Simulation summary

- SrPd3Si (space group C2/m), silver at the palladium position (12-fold site), 1 out of 18: r²SCAN+SOC density of states within about 0.4 eV of the Fermi energy 0.396 states/eV per atom
- Mn3Ge (space group I4/mmm): optPBE-vdW density of states within about 0.4 eV of the Fermi energy 0.723 states/eV per atom, spin polarization near the Fermi level -37.58 %, largest single-site spin moment (m_max) 2.593 μ_B; vs experiment: ordered moment = 3.4 μB (D0_22, for Mn, 298 K, composition Mn3.4Ge, site I)
- In2SnBi2 (space group C2/m): LDA (remark: doubtful) density of states within about 0.4 eV of the Fermi energy 0.438 states/eV per atom
- Sc4AsSbBi2 (space group P2/m): LDA density of states within about 0.4 eV of the Fermi energy 0.259 states/eV per atom
- WTiC2 (space group Pmm2), neutral titanium-on-tungsten antisite defect, cell size N_atoms = 32: HSE density of states within about 0.4 eV of the Fermi energy 0.468 states/eV per atom
- GeSbTe3, selenium at the antimony position in a sheet, 1 out of 8: HSE density of states within about 0.4 eV of the Fermi energy 0.381 states/eV per atom
- Mg14GaSn (space group P4/mmm), neutral gallium-on-magnesium antisite defect (site 4 of 5), cell size N_atoms = 32: HSE density of states within about 0.4 eV of the Fermi energy 0.365 states/eV per atom
- Ba3Ti2O6 (space group I4/mmm): r²SCAN+SOC density of states within about 0.4 eV of the Fermi energy 0.405 states/eV per atom
- PdPtCo2Ge2 (space group P4mm), neutral Co-on-Pt antisite, 24-atom cell: r²SCAN density of states within about 0.4 eV of the Fermi energy 0.541 states/eV per atom, spin polarization near the Fermi level -56.67 %, net spin magnetic moment per cell 8.208 μ_B, largest single-site spin moment (m_max) 1.501 μ_B
- Sc2SbTe (space group P4/mmm): GGA-PBEsol (remark: doubtful) density of states within about 0.4 eV of the Fermi energy 0.479 states/eV per atom
- SrMgIrGe2 (space group I-4m2), neutral Ge interstitial, 25-atom cell: r²SCAN density of states within about 0.4 eV of the Fermi energy 0.422 states/eV per atom
- IrCo (space group R3m), Fe substituting for Co (site 4 of 4), 25% Fe: v2-sregTM (remark: not the ground state) density of states within about 0.4 eV of the Fermi energy 1.149 states/eV per atom, spin polarization near the Fermi level -18.20 %, net spin magnetic moment per cell 8.006 μ_B, largest single-site spin moment (m_max) 2.534 μ_B
- MoRuCoAl9 (space group R3), Fe substituting for Co, 1 in 4: r²SCAN density of states within about 0.4 eV of the Fermi energy 0.259 states/eV per atom, spin polarization near the Fermi level -25.74 %, net spin magnetic moment per cell 6.663 μ_B, largest single-site spin moment (m_max) 2.551 μ_B
- AuCuSi2 (space group P2/m), neutral Si-on-Au antisite, 32-atom cell: GGA-PBEsol density of states within about 0.4 eV of the Fermi energy 0.249 states/eV per atom
- Hf2NbWC4 (space group P-1): HSE density of states within about 0.4 eV of the Fermi energy 0.258 states/eV per atom
- Zr5C3Sn2 (space group C2/m): HSE density of states within about 0.4 eV of the Fermi energy 0.247 states/eV per atom